According to TASK, O on C's site near the interface of nitrided SiO2 on the polar faces of 4H-SiC (6.8 Å into the 4H-SiC from interface 1 (4H-SiC Si face (0001), SiO2 nitrided)) (remark: one site in one model; shallow levels aren't counted) has a stable charge state at the VBM of 4H-SiC of 2 e and a stable defect charge in the n-type limit (E_F = E_CBM) of 4H-SiC of 0.00 e.